Relaxed structures from a DFT study of the etch step SF6(g) → 2 F (each on 1 Ru) + SF4 (near the surface, with no covalent bond to it) (SF6 breaking its S-F bond) on bare RuO2(110)

They can include metastable forms and reference structures, such as a clean host or a free molecule. Learned potentials proposed many of the starting structures, and made any amorphous part.

A slab (F6O72Ru36S, net moment 10.1 μB), relaxed in r2SCAN+rVV10 with the first 36 atoms held:
115
Lattice="11.253 0 0 -4.1649 10.4539 0 0 0 25" pbc="T T F"
O 0 0 6
O 8.683 1.742 6
O 6.114 3.484 6
O 3.544 5.227 6
O 0.975 6.969 6
O -1.594 8.711 6
O 2.367 0.725 7.229
Ru 4.341 0.871 7.229
Ru 9.967 0.871 7.229
O 6.316 1.017 7.229
O -0.202 2.467 7.229
Ru 1.772 2.613 7.229
Ru 7.398 2.613 7.229
O 3.746 2.759 7.229
O 8.481 4.21 7.229
Ru -0.797 4.356 7.229
Ru 4.829 4.356 7.229
O 1.177 4.501 7.229
O 5.911 5.952 7.229
Ru 2.26 6.098 7.229
Ru 7.886 6.098 7.229
O -1.392 6.244 7.229
O 3.342 7.694 7.229
Ru -0.31 7.84 7.229
Ru 5.316 7.84 7.229
O 7.29 7.986 7.229
O 0.773 9.436 7.229
Ru -2.879 9.582 7.229
Ru 2.747 9.582 7.229
O 4.721 9.728 7.229
O 0 0 8.457
O 8.683 1.742 8.457
O 6.114 3.484 8.457
O 3.544 5.227 8.457
O 0.975 6.969 8.457
O -1.594 8.711 8.457
O 4.341 0.872 9.102
O 1.773 2.613 9.102
O -0.796 4.355 9.102
O 7.885 6.099 9.104
O 5.317 7.84 9.104
O 2.746 9.584 9.102
Ru 5.626 0.001 10.326
Ru 3.057 1.742 10.328
Ru 0.488 3.484 10.326
Ru -2.081 5.226 10.325
Ru 6.601 6.97 10.332
Ru 4.031 8.712 10.327
Ru 0 0.001 10.416
O 1.975 0.146 10.38
O 6.709 1.596 10.379
Ru 8.684 1.742 10.417
O -0.595 1.889 10.378
O 4.14 3.339 10.381
Ru 6.114 3.484 10.416
O 8.089 3.63 10.378
O 1.57 5.081 10.379
Ru 3.544 5.227 10.417
O 5.518 5.373 10.383
O -0.999 6.823 10.379
Ru 0.975 6.969 10.417
O 2.949 7.115 10.379
O 7.684 8.566 10.383
Ru -1.594 8.712 10.417
O 0.38 8.857 10.378
O 5.114 10.309 10.379
O 4.342 0.871 11.568
O 1.773 2.613 11.568
O -0.797 4.355 11.565
O 7.894 6.092 11.566
O 5.307 7.845 11.569
O 2.747 9.583 11.565
O 0.001 0.009 12.341
O 8.684 1.744 12.344
O 6.115 3.477 12.341
O 3.538 5.225 12.342
O 0.975 6.97 12.343
O -1.586 8.715 12.342
Ru 4.343 0.871 13.421
Ru 1.773 2.615 13.421
Ru -0.798 4.357 13.418
Ru 7.883 6.102 13.419
Ru 5.323 7.837 13.424
Ru 2.749 9.582 13.418
O 2.381 0.745 13.619
O 6.305 0.998 13.616
O -0.189 2.488 13.617
O 3.735 2.741 13.616
O 8.495 4.23 13.611
O 1.164 4.484 13.616
O 5.923 5.965 13.56
O -1.405 6.225 13.609
O 3.355 7.715 13.609
O 7.284 7.974 13.551
O 0.787 9.455 13.617
O 4.708 9.711 13.607
Ru 9.967 0.87 13.663
Ru 7.401 2.615 13.664
Ru 4.831 4.357 13.652
Ru 2.259 6.102 13.663
Ru -0.309 7.839 13.664
Ru -2.88 9.583 13.651
O 8.684 1.742 14.78
O 6.119 3.494 14.776
O 3.55 5.233 14.772
O 0.974 6.97 14.783
O -1.602 8.705 14.774
O 7.085 10.445 14.775
F 7.501 6.411 15.937
F 5.606 7.686 15.875
F 5.638 5.729 16.935
S 6.506 7.019 17.039
F 7.373 8.315 17.07
F 5.529 7.62 18.1
F 7.381 6.375 18.161

A slab (F6O72Ru36S, net moment 10.1 μB), relaxed in r2SCAN+rVV10 with the first 36 atoms held:
115
Lattice="11.253 0 0 -4.1649 10.4539 0 0 0 25" pbc="T T F"
O 0 0 6
O 8.683 1.742 6
O 6.114 3.484 6
O 3.544 5.227 6
O 0.975 6.969 6
O -1.594 8.711 6
O 2.367 0.725 7.229
Ru 4.341 0.871 7.229
Ru 9.967 0.871 7.229
O 6.316 1.017 7.229
O -0.202 2.467 7.229
Ru 1.772 2.613 7.229
Ru 7.398 2.613 7.229
O 3.746 2.759 7.229
O 8.481 4.21 7.229
Ru -0.797 4.356 7.229
Ru 4.829 4.356 7.229
O 1.177 4.501 7.229
O 5.911 5.952 7.229
Ru 2.26 6.098 7.229
Ru 7.886 6.098 7.229
O -1.392 6.244 7.229
O 3.342 7.694 7.229
Ru -0.31 7.84 7.229
Ru 5.316 7.84 7.229
O 7.29 7.986 7.229
O 0.773 9.436 7.229
Ru -2.879 9.582 7.229
Ru 2.747 9.582 7.229
O 4.721 9.728 7.229
O 0 0 8.457
O 8.683 1.742 8.457
O 6.114 3.484 8.457
O 3.544 5.227 8.457
O 0.975 6.969 8.457
O -1.594 8.711 8.457
O 4.341 0.87 9.102
O 1.773 2.612 9.101
O -0.799 4.356 9.103
O 7.886 6.098 9.104
O 5.317 7.839 9.103
O 2.746 9.583 9.101
Ru 5.626 -0.001 10.327
Ru 3.057 1.742 10.327
Ru 0.488 3.484 10.324
Ru 9.167 5.228 10.331
Ru 6.604 6.967 10.33
Ru 4.03 8.712 10.324
Ru 0 0 10.416
O 1.974 0.145 10.381
O 6.709 1.596 10.38
Ru 8.683 1.741 10.417
O -0.595 1.887 10.379
O 4.139 3.338 10.379
Ru 6.113 3.484 10.417
O 8.087 3.63 10.382
O 1.57 5.08 10.378
Ru 3.544 5.226 10.417
O 5.519 5.372 10.381
O -1 6.823 10.381
Ru 0.975 6.968 10.417
O 2.948 7.114 10.379
O 7.684 8.565 10.38
Ru -1.595 8.711 10.418
O 0.379 8.856 10.381
O 5.114 10.308 10.377
O 4.342 0.871 11.567
O 1.773 2.613 11.567
O -0.795 4.355 11.559
O 7.886 6.1 11.579
O 5.315 7.841 11.559
O 2.746 9.583 11.567
O -0.002 0.001 12.342
O 8.684 1.735 12.342
O 6.109 3.48 12.341
O 3.54 5.224 12.344
O 0.977 6.967 12.343
O -1.595 8.711 12.343
Ru 4.341 0.869 13.42
Ru 1.775 2.611 13.42
Ru -0.795 4.35 13.41
Ru 7.886 6.096 13.439
Ru 5.313 7.841 13.411
Ru 2.744 9.583 13.42
O 2.38 0.741 13.616
O 6.302 0.999 13.619
O -0.188 2.484 13.612
O 3.736 2.739 13.619
O 8.499 4.221 13.568
O 1.165 4.48 13.617
O 5.916 5.975 13.588
O -1.398 6.217 13.591
O 3.353 7.713 13.613
O 7.269 7.972 13.591
O 0.783 9.454 13.615
O 4.707 9.709 13.615
Ru 9.969 0.869 13.663
Ru 7.401 2.616 13.655
Ru 4.831 4.359 13.66
Ru 2.259 6.097 13.664
Ru -0.312 7.835 13.658
Ru -2.885 9.579 13.659
O 8.686 1.747 14.774
O 6.127 3.501 14.776
O 3.546 5.229 14.778
O 0.973 6.967 14.78
O -1.604 8.7 14.773
O 7.087 10.452 14.781
F 7.767 6.19 15.793
F 8.871 4.318 16.389
F -1.383 6.282 16.582
S 8.541 5.664 17.131
F 7.186 5.057 17.623
F 8.186 7.025 17.816
F -1.985 5.165 18.42

A slab (F6O72Ru36S, net moment 10.1 μB), relaxed in r2SCAN+rVV10 with the first 36 atoms held:
115
Lattice="11.253 0 0 -4.1649 10.4539 0 0 0 25" pbc="T T F"
O 0 0 6
O 8.683 1.742 6
O 6.114 3.484 6
O 3.544 5.227 6
O 0.975 6.969 6
O -1.594 8.711 6
O 2.367 0.725 7.229
Ru 4.341 0.871 7.229
Ru 9.967 0.871 7.229
O 6.316 1.017 7.229
O -0.202 2.467 7.229
Ru 1.772 2.613 7.229
Ru 7.398 2.613 7.229
O 3.746 2.759 7.229
O 8.481 4.21 7.229
Ru -0.797 4.356 7.229
Ru 4.829 4.356 7.229
O 1.177 4.501 7.229
O 5.911 5.952 7.229
Ru 2.26 6.098 7.229
Ru 7.886 6.098 7.229
O -1.392 6.244 7.229
O 3.342 7.694 7.229
Ru -0.31 7.84 7.229
Ru 5.316 7.84 7.229
O 7.29 7.986 7.229
O 0.773 9.436 7.229
Ru -2.879 9.582 7.229
Ru 2.747 9.582 7.229
O 4.721 9.728 7.229
O 0 0 8.457
O 8.683 1.742 8.457
O 6.114 3.484 8.457
O 3.544 5.227 8.457
O 0.975 6.969 8.457
O -1.594 8.711 8.457
O 4.342 0.872 9.102
O 1.773 2.615 9.101
O -0.798 4.358 9.103
O 7.887 6.099 9.104
O 5.319 7.841 9.104
O 2.747 9.584 9.101
Ru 5.628 0.001 10.327
Ru 3.058 1.744 10.327
Ru 0.488 3.485 10.324
Ru 9.168 5.23 10.331
Ru 6.605 6.968 10.331
Ru 4.032 8.713 10.324
Ru 0.001 0.001 10.417
O 1.975 0.147 10.379
O 6.71 1.598 10.382
Ru 8.685 1.743 10.416
O -0.594 1.889 10.377
O 4.14 3.34 10.382
Ru 6.115 3.486 10.417
O 8.088 3.631 10.379
O 1.571 5.082 10.38
Ru 3.545 5.228 10.416
O 5.519 5.373 10.379
O -0.999 6.825 10.383
Ru 0.976 6.97 10.417
O 2.949 7.116 10.377
O 7.685 8.566 10.383
Ru -1.594 8.713 10.417
O 0.381 8.858 10.379
O 5.115 10.309 10.38
O 4.343 0.872 11.566
O 1.773 2.614 11.566
O -0.797 4.355 11.561
O 7.883 6.094 11.581
O 5.315 7.84 11.561
O 2.747 9.584 11.566
O 0.002 0.009 12.343
O 8.689 1.745 12.342
O 6.117 3.489 12.341
O 3.544 5.233 12.342
O 0.982 6.974 12.343
O -1.59 8.719 12.341
Ru 4.345 0.876 13.419
Ru 1.775 2.616 13.419
Ru -0.793 4.359 13.413
Ru 7.89 6.105 13.441
Ru 5.317 7.846 13.413
Ru 2.748 9.586 13.419
O 2.384 0.748 13.616
O 6.307 1.002 13.608
O -0.187 2.491 13.618
O 3.736 2.745 13.608
O 8.502 4.229 13.605
O 1.167 4.486 13.611
O 5.922 5.979 13.606
O -1.393 6.227 13.582
O 3.357 7.717 13.617
O 7.274 7.98 13.581
O 0.787 9.46 13.616
O 4.71 9.714 13.611
Ru 9.971 0.875 13.664
Ru 7.404 2.617 13.657
Ru 4.831 4.363 13.657
Ru 2.262 6.101 13.664
Ru -0.307 7.842 13.658
Ru -2.879 9.586 13.658
O 0.001 0.001 14.776
O 8.685 1.745 14.78
O 6.113 3.484 14.767
O 3.547 5.23 14.78
O 0.974 6.97 14.777
O -1.595 8.711 14.773
F 8.071 6.382 15.79
F 8.044 4.353 16.746
F 6.204 5.597 16.753
S 7.675 5.787 17.252
F -2.091 6.009 17.698
F 7.329 7.248 17.705
F 7.303 5.229 18.662
